With harmonic transition-state theory on optB88-vdW//rev-vdW-DF2, we obtain for the dissociation of adsorbed N2H4 into 2 adsorbed NH2 on Ru(0001) at a Cp precoverage of 1.3 nm⁻² (1.59 nm² surface supercell) (remark: the same calculation in rev-vdW-DF2 missed its lab check on clean surfaces' barriers; any barrier to entering the layer is left out) a log10 of the reaction probability per collision from the gas (300 °C, if the layer doesn't block it) of 0.0.
With harmonic transition-state theory on r2SCAN+rVV10//rev-vdW-DF2, we obtain for the decomposition of surface-bound (CH3)3CNH2 to surface-bound CH3C(CH2)(CH3)NH2 and H on Mo(110) with 3.6 coadsorbed PF3 per nm² (1.12 nm² surface supercell) (remark: the same calculation in rev-vdW-DF2 missed its lab check on clean surfaces' barriers; any barrier to entering the layer is left out; may be too fast, as any rise to the separated fragments isn't counted) a log10 of the reaction probability per collision from the gas (300 °C, if the layer doesn't block it) of 0.0.
Calculations on Rh(CH2CHCH2)3* dissociation into Rh(CH2CHCH2)2* and CH2CHCH2* on H-precovered Rh(111) (12.7 H/nm²) (1.57 nm² surface supercell) with harmonic transition-state theory on rev-vdW-DF2 (remark: this method missed its lab check on clean surfaces' barriers; any barrier to entering the layer is left out; DFT didn't follow the whole path; may be too fast, as any rise to the separated fragments isn't counted) yield a log10 of the reaction probability per collision from the gas (300 °C, if the layer doesn't block it) of 0.0.
With harmonic transition-state theory on RPBE//rev-vdW-DF2, we obtain for the reaction Cu(dmap)2* → Cu(dmap)* + dmap* on Al-terminated θ-CuAl2(001) precovered with 15.9 Al per nm² (1.83 nm² cell, dmap: 1-dimethylamino-2-propoxide) (remark: the surface itself rearranges; may be too fast, as any rise to the separated fragments isn't counted) a log10 of the reaction probability per collision from the gas (300 °C) of 0.0.
Calculations on SiI3OC(CH3)(CHC(CH3)(O))* → SiI2OC(CH3)(CHC(CH3)(O))* + I* on Co/Si-terminated CoSi(100) with harmonic transition-state theory on optB88-vdW//rev-vdW-DF2 (remark: the same calculation in rev-vdW-DF2 missed its lab check on barriers) yield a log10 of the reaction probability per collision from the gas (300 °C) of 0.0.
Calculations on the bond-breaking step CH3CHCH2* → CH2CHCH2* + H* on oxygen-precovered iridium (211), 3.7 O nm⁻² (1.09 nm² surface supercell) with harmonic transition-state theory on r2SCAN+rVV10//rev-vdW-DF2 (remark: the same calculation in rev-vdW-DF2 missed its lab check on clean surfaces' barriers; the barrier may be too high, as the path starts above the reactants' lowest state; any barrier to entering the layer is left out) yield a log10 of the reaction probability per collision from the gas (300 °C, if the layer doesn't block it) of 0.0.
Calculations on the reaction AlCl* → Al* + Cl* on Al/Ni-terminated NiAl(110) precovered with 10.7 O per nm² (0.94 nm² surface supercell) with harmonic transition-state theory on r2SCAN+rVV10//rev-vdW-DF2 (remark: the same calculation in rev-vdW-DF2 missed its lab check on clean surfaces' barriers; the surface itself rearranges; any barrier to entering the layer is left out; only an estimate, as no saddle converged) yield a log10 of the reaction probability per collision from the gas (300 °C, if the layer doesn't block it) of 0.0.
With harmonic transition-state theory on RPBE//rev-vdW-DF2, we obtain for the SiHI3(a) → SiHI2(a) + I(a) step on the C49-TiSi2(021) slab terminated by Si (bulk cell with a < c < b) (remark: the saddle is mainly another motion than the bond's breaking) a log10 of the reaction probability per collision from the gas (300 °C) of -10.7.
With harmonic transition-state theory on r2SCAN+rVV10//rev-vdW-DF2, we obtain for the dissociation of Si3H8* into SiH3SiHSiH3* and H* on the Si-terminated (112) surface of tetragonal MoSi2 precovered with 16.9 Si/nm² (1.24 nm² surface supercell) (remark: the same calculation in rev-vdW-DF2 missed its lab check on clean surfaces' barriers; the layer has a lower arrangement that the search missed; the surface itself rearranges; counts from the reactant's rearranged layer) a log10 of the reaction probability per collision from the gas (300 °C) of -3.3.